First-principles data

O vacancy near the amorphous La2O3/amorphous SiO2 interface, a-La2O3 side, 1.8 Å from interface 1, site with 4 La nearest neighbors / r²SCAN (remark: one site in one model; shallow levels aren't counted; the defect moves or rebonds away from this site; a lower structure may be missing) / equilibrium charge state for EF = E_VBM of a-La2O3 2 e / defect charge state with the Fermi level at the conduction band edge of amorphous La2O3 0.00 e